As measured, Tl3SbS3 (R3m) has a band gap of 1.48 eV (direct). With GW (G₀W₀@PBE), we obtain for Tl3SbS3 [R3m] a calculated band gap of 1.73 eV.